Compound	Symmetry	Case	Method	Remark	Result
LiMgLa2Ru2Si4	C222, #21	-	vdW-DF2	-	atomic volume 20 Å³/atom
LiAgAlInS4	I-4, #82	+2.25% shear strain between [001] and [100]	AM05	-	CBM effective mass 0.28 m_e
CuPS3	C2/m, #12	C2/m order with 43% unlike pairs	BEEF-vdW	doubtful: it includes the strain energy of another functional's geometry	ΔE_f 0.0 eV per atom
NaAg3HfS4	P-42m, #111	-	TPSSh	-	calculated bandgap energy 1.9 eV